First-principles data

- Pb3GeO8 (P2): SCAN (remark: doubtful: it includes the strain energy of another functional's geometry) energy of mixing from PbO2 and GeO2 in the Pbcn structure 42.24 meV/atom